Calculated properties

[PBEsol] Ti2SrBaO6 (Pm), +1.5% uniaxial strain parallel to [010] (remark: doubtful: the cells may differ in a second way, such as a distortion that only some of them made, so their differences needn't come from the stated change): conduction-band effective mass = 0.58 m_0